PBEsol ΔSCF on r²SCAN+rVV10 geometries gives a surface Al atom (bonded to 5 O, and to Cl of the adsorbate; 1.7 Å below the adsorbate-free surface's top heavy atom; one of 2 alike) beside intact adsorbed HfCl4 on Al2O3(1-102) (α phase, hydroxylated, terminal OH: 4.1 nm⁻², bridging OH: 4.1 nm⁻²) (coverage 0.82 per nm²) (remark: its lab check passed, but had no case like this; a bond of the surface opens) a core-level Al 2p3/2 binding-energy shift (relative to the substrate's own line) of 0.06 eV.